First-principles data

We ran LAK on r2SCAN+rVV10 geometries on 2H-MoTe2 (space group P63/mmc) with As replacing 1% of the Te atoms (2.6×10²⁰ cm⁻³) (bulk layered crystal, periodic array of neutral dopants, at the undoped r2SCAN+rVV10 lattice, no spin-orbit coupling) (remark: not checked against measurements) and found that its shift of the valence band edge on doping (aligned at the host's cores) is 0.065 eV, its spectral weight kept by the valence band edge is 76 %, its share of the valence band edge on As is 3.6 %, its spin splitting of the valence band edge (minority minus majority) is 0.083 eV, its shift of the conduction band edge on doping (aligned at the host's cores) is 0.014 eV and its spectral weight kept by the conduction band edge is 99 %.
We ran TASK on r2SCAN geometries on InP (F-43m) with Al on 6.25% of the In sites (1.2×10²¹ cm⁻³) (periodic array of neutral dopants, at the undoped r2SCAN+rVV10 lattice, no spin-orbit coupling) (remark: not checked against measurements) and found that its shift of the valence band edge on doping (aligned at the host's cores) is -0.049 eV, its spectral weight kept by the valence band edge is 97 %, its share of the valence band edge on Al is 0.6 %, its shift of the conduction band edge on doping (aligned at the host's cores) is 0.029 eV, its spectral weight kept by the conduction band edge is 100 % and its share of the conduction band edge on Al is 1.3 %.